- Bi₂AuPt₂Te₂ in R3m, element: Pt: r2SCAN, with a core hole mean Pt 4f7/2 BE (with core hole) 71.89 eV, range of Pt 4f7/2 core-level binding energies across sites 0.80 eV